Computed values

compound, space group, method, result, measured
monoclinic SbO(BF4), P21, r²SCAN+rVV10, crystal density 3.60 g/cc; decomposition energy (negative if stable) 69 meV/atom; energy of cohesion 4.78 eV/atom, -
Sn, Pm-3m, r²SCAN, crystal density 6.91 g/cc; energy of cohesion 3.12 eV/atom; density of states at the Fermi energy 0.545 per eV per atom, "Sn (I41/amd): cohesive energy = 3.12 eV per atom (heats of formation); Sn (white tin (β, body-centred tetragonal), I41/amd): density = 7.3 g/cm³"
Mg8GeSi3O16, Pm, r²SCAN, crystal density 3.44 g/cc; decomposition energy (negative if stable) 7 meV/atom; energy of cohesion 5.70 eV/atom, -
rhombohedral magnesium rhodium hydride (Mg3Rh2H12), R3, r²SCAN, crystal density 3.31 g/cc; energy of cohesion 2.92 eV/atom, -
SrCoO2F, Pna21, r²SCAN+U, crystal density 5.35 g/cc; decomposition energy (negative if stable) 118 meV/atom, -
rhombohedral SiO2, R-3m, r²SCAN+U+rVV10, crystal density 2.30 g/cc, "SiO2 (amorphous, silica glass): density = 2.21 g/cm³"
K7Ti7SbTe13, P1, r²SCAN, crystal density 4.66 g/cc; decomposition energy (negative if stable) 42 meV/atom; energy of cohesion 3.52 eV/atom, -
triclinic (Te4)(S2O6), P-1, r²SCAN+rVV10, crystal density 4.70 g/cc; decomposition energy (negative if stable) 88 meV/atom; energy of cohesion 3.59 eV/atom; density of states at the Fermi energy 0.15 per eV per atom, -
orthorhombic scandium molybdenum nitride (Sc4MoN4), Cmcm, r²SCAN, crystal density 5.12 g/cc; decomposition energy (negative if stable) 68 meV/atom; energy of cohesion 6.41 eV/atom; density of states at the Fermi energy 0.16 per eV per atom, -
full-Heusler Fe2NbAl, Fm-3m, r²SCAN, crystal density 7.58 g/cc; decomposition energy (negative if stable) 18 meV/atom; energy of cohesion 5.06 eV/atom, -
cubic tin selenide (SnSe), P213, vdW-DF3-opt2, crystal density 5.69 g/cc, SnSe (Pnma): density = 6.179 g/cm³
ZrWN2, Pnma, r²SCAN, crystal density 11.38 g/cc; energy of cohesion 6.99 eV/atom; density of states at the Fermi energy 0.32 per eV per atom, -
trigonal intermetallic ZrCoPd2, P3m1, r²SCAN, crystal density 10.02 g/cc; decomposition energy (negative if stable) 89 meV/atom; energy of cohesion 5.20 eV/atom; density of states at the Fermi energy 0.42 per eV per atom, -
orthorhombic intermetallic LaPdCu2, Cmcm, r²SCAN+rVV10, crystal density 8.15 g/cc; decomposition energy (negative if stable) 70 meV/atom; energy of cohesion 4.60 eV/atom; density of states at the Fermi energy 0.56 per eV per atom, -
ScKr2F7, P4mm, r²SCAN, crystal density 3.29 g/cc; decomposition energy (negative if stable) 74 meV/atom; energy of cohesion 2.69 eV/atom, -
monoclinic GaGe3N5, C2/m, r²SCAN, crystal density 5.00 g/cc; decomposition energy (negative if stable) 82 meV/atom; energy of cohesion 4.46 eV/atom, -
orthorhombic tantalum cobalt silicide (TaCoSi2), Pnma, r²SCAN, crystal density 9.53 g/cc; decomposition energy (negative if stable) 49 meV/atom; energy of cohesion 6.01 eV/atom; density of states at the Fermi energy 0.50 per eV per atom, -
monoclinic Sr6CaTa4V2O21, C2, r²SCAN, crystal density 6.63 g/cc; decomposition energy (negative if stable) 41 meV/atom; energy of cohesion 6.56 eV/atom, -
tetragonal scandium selenide (Sc4Se5), I4/m, r²SCAN+rVV10, crystal density 4.85 g/cc; decomposition energy (negative if stable) 14 meV/atom; energy of cohesion 5.33 eV/atom; density of states at the Fermi energy 0.41 per eV per atom, -
Ruddlesden-Popper SrLa2Al2O7, -, r²SCAN, crystal density 6.09 g/cc; decomposition energy (negative if stable) 8 meV/atom; energy of cohesion 6.57 eV/atom, -
tetragonal Ga2SiN3, I-4m2, r²SCAN, crystal density 5.33 g/cc; decomposition energy (negative if stable) 422 meV/atom; energy of cohesion 4.56 eV/atom; density of states at the Fermi energy 0.24 per eV per atom, -
Nb4Ge3, I4/mcm, r²SCAN, crystal density 7.68 g/cc; decomposition energy (negative if stable) 231 meV/atom; energy of cohesion 5.62 eV/atom; density of states at the Fermi energy 0.35 per eV per atom, -
Y3S5, P21/c, r²SCAN+rVV10, crystal density 4.14 g/cc; decomposition energy (negative if stable) 45 meV/atom; energy of cohesion 5.79 eV/atom, -
tetragonal silver chromium silicide (Ag2CrSi), P4/nmm, r²SCAN, crystal density 8.33 g/cc; decomposition energy (negative if stable) 49 meV/atom; density of states at the Fermi energy 0.22 per eV per atom, -
defect chalcopyrite HgGa2Se4, I-4, r²SCAN+rVV10, crystal density 6.10 g/cc; decomposition energy (negative if stable) -28 meV/atom; energy of cohesion 3.11 eV/atom, density = 6.1 g/cm³ (tetragonal)
Co2FeRuS5, I-4, r²SCAN+rVV10, crystal density 5.14 g/cc; density of states at the Fermi energy 0.31 per eV per atom, -
cubic titanium antimonide (Ti3Sb4), I-43d, r²SCAN+rVV10, crystal density 7.06 g/cc; energy of cohesion 3.96 eV/atom; density of states at the Fermi energy 0.433 per eV per atom, -
Ti4CO2, R-3m, r²SCAN+rVV10, crystal density 5.15 g/cc; decomposition energy (negative if stable) 27 meV/atom; energy of cohesion 6.73 eV/atom; density of states at the Fermi energy 0.41 per eV per atom, -
orthorhombic gallium germanide (Ga5Ge2), Pbca, r²SCAN, crystal density 4.94 g/cc; decomposition energy (negative if stable) 16 meV/atom; energy of cohesion 3.12 eV/atom, -
tetragonal intermetallic Fe2NiGa4, I4/mmm, r²SCAN, crystal density 7.78 g/cc; decomposition energy (negative if stable) 69 meV/atom; energy of cohesion 3.77 eV/atom; density of states at the Fermi energy 0.16 per eV per atom, -
monoclinic platinum zirconium iridium sulfide (PtZrIrS5), C2/m, r²SCAN+rVV10, crystal density 6.93 g/cc; decomposition energy (negative if stable) 81 meV/atom; energy of cohesion 5.31 eV/atom, -
trigonal HSi2O3F3, P3, r²SCAN, crystal density 2.57 g/cc; decomposition energy (negative if stable) 74 meV/atom; energy of cohesion 5.32 eV/atom, -